DFT results

| formula | space group | theory | volume [Å³ per atom] |
|---|---|---|---|
| strontium magnesium gallium germanide Sr₂MgGa₄Ge₃ | P4̄m2, No. 115 | r²SCAN | 22.4 |
| CoBPO₆H₂ | P3₁21, No. 152 | r²SCAN+U | 9.3 |